Computed values

r²SCAN predicts that MnO3Tc in Pnma, orthorhombic has a site magnetic moment (max.) of 4.08 μ_B, a net magnetization of 0.00 T and an energy of the lowest non-ferromagnetic order relative to the ferromagnetic state of -182 meV per magnetic atom.